Calculated properties

MgMn2Pt3 (P4/mmm); r²SCAN; (ρλ)_max (worst transport axis): 29.1 ×10⁻¹⁶ Ω m²
Y3GaAl2 (P-3m1); r²SCAN; (ρλ)_max (worst transport axis): 23.8 ×10⁻¹⁶ Ω m²